Calculations on tetragonal TaAgCu [P4/nmm] (uniaxially strained by -1.5% along [100], zero transverse strain) with optB88-vdW yield an electronic DOS in a window of about ±0.2 eV centered on the Fermi energy of 0.393 states/eV per atom, a total energy per atom referenced to zero strain of 2.895 meV atom⁻¹ and a tension-positive uniaxial stress of -4.071 GPa.

Calculations on monoclinic SnSi$_{3}$O$_{8}$ [C2] ((001)-plane biaxial strain: +4.5%, cell clamped out of plane) with r²SCAN (remark: doubtful: the cells may differ in a second way, such as a distortion that only some of them made, so their differences needn't come from the stated change) yield a hole effective mass m$_{h}$* harmonically averaged over directions of 4.685 m_0 and a total energy per atom referenced to zero strain of 3.172 meV atom⁻¹.

Calculations on tetragonal TiMoPt$_{4}$Ag$_{2}$ [P$\bar{4}$m2] with r2SCAN+rVV10 yield a net spin moment of 0.50 μB per atom.

With PET-MAD-S 1.6 (machine-learned potential), we obtain for orthorhombic Pd$_{5}$Zn$_{3}$ [Cmmm] ((010) biaxial strain, ε = -3%) an average volume per atom of 13.8 Å^3/atom.